First-principles data

* α-quartz SiO$_2$(10$\bar{1}$0) surface with 7.6 vicinal silanols/nm², band of the symmetric Si-C stretch of CH3 bonded to Si (mixed with the symmetric Si-O stretch of O bonded to two Si; one mode per cell) at the reacting site after the step O-H* + SiMe3(NMe2) → O-SiMe3* + HNMe2, computational cell 1.3 nm² in area: HSE06-D3(BJ) (remark: such values missed their lab check in r2SCAN+rVV10; the product may have lower forms; less sure, as it couples to atoms that were held) harmonic wavenumber 602 cm-1